GaInB<sub>2</sub>As<sub>4</sub> [P1, #1], biaxial ε<sub>∥</sub> = +1.5%, (001) plane; DFT (PBEsol); E<sub>strained</sub> − E<sub>unstrained</sub> 3.810 meV/atom; ⟨σ<sub>∥</sub>⟩ (tension positive) 2.131 GPa
C<sub>52</sub>H<sub>46</sub>O<sub>4</sub> [P-1, #2], at 3 GPa; rVV10; calculated E<sub>g</sub>^dir 1.832 eV
Ag2LiSbS4 [I-42m]; DFT (PBEsol); ΔE<sub>f</sub> -0.35 eV per atom
Ga<sub>3</sub>Y [Pm-3m, #221]; DFT (PBEsol) (remark: without LO-TO splitting); maximum zone-center phonon frequency (no LO-TO splitting) 212 cm⁻¹
VMnInF<sub>6</sub> [P312, #149], -3.6% axial strain in the [11-20] direction; HSE06 hybrid DFT; net magnetization 0.78 μB/atom
YBiCu2Te4 [P2/m]; evGW@r²SCAN; optical absorption threshold at 10 per micron 2.198 eV; 589 nm reflectivity 41.92 %; refractive index at a wavelength of 589 nm 4.660; 589 nm extinction coefficient 0.249; refractive index at a wavelength of 193 nm 1.433; 193 nm extinction coefficient 1.972
Hf3PdCu2Zn3 [P-62m]; MACE-MPA-0 (machine-learned potential); ΔE<sub>f</sub> -0.31 eV per atom
IrVSi [P-62m, #189]; MACE-MPA-0 (machine-learned potential); mean atomic volume 13.7 Å^3/atom
NiBeMg<sub>5</sub>Se<sub>8</sub> [Immm, #71]; DFT (PBEsol); mean atomic volume 20.0 Å^3/atom
V<sub>2</sub>Ag<sub>3</sub>LiK<sub>2</sub>O<sub>8</sub> [P-4, #81], biaxial ε<sub>∥</sub> = -2%, (001) plane; evGW0@PBEsol; calculated E<sub>g</sub>^dir 3.483 eV
HgMg<sub>2</sub>O<sub>3</sub> [P2/m, #10], at the lattice parameters of Mg<sub>2</sub>CdO<sub>3</sub>; rSCAN; median energy of optical transitions 6.506 eV
C<sub>6</sub>H<sub>14</sub>Se<sub>5</sub> [C2, #5], at 3 GPa; rVV10 (remark: doubtful); hole effective mass (harmonic mean over directions) 0.930 m₀
zinc-blende mercury sulfide, +3.6% axial strain in the [110] direction; r2SCAN meta-GGA; 589 nm reflectivity 26.59 %; refractive index at a wavelength of 589 nm 2.949; 589 nm extinction coefficient 0.689; refractive index at a wavelength of 193 nm 1.841; 193 nm extinction coefficient 1.440; vs experiment: unstrained HgS (F-43m): refractive index 3.37 (at 589 nm, 4-coordinate polymorph)
Sb<sub>2</sub>O<sub>2</sub>Se [Immm, #71], at 1 GPa; r2SCAN meta-GGA; near-Fermi-level density of states (DOS, window half-width ≈ 0.2 eV) 0.051 states/eV per atom
Ni<sub>4</sub>PtRu<sub>2</sub>Mn [P4/mmm, #123]; DFT-LDA; stiffness matrix element C13 223.0 GPa; stiffness matrix element C33 356.9 GPa; stiffness matrix element C44 173.2 GPa; largest on-site spin moment 2.050 μ_B; spin-orbit-induced magnetic anisotropy energy (positive for an easy axis) 0.074 meV/atom; uniaxial magnetocrystalline anisotropy constant K<sub>u</sub> (positive for easy axis) 1.024 MJ/m³
Bi<sub>4</sub>Ag<sub>2</sub>Au [C2/m, #12]; DFT (PBEsol) (remark: without LO-TO splitting); maximum zone-center phonon frequency (no LO-TO splitting) 128 cm⁻¹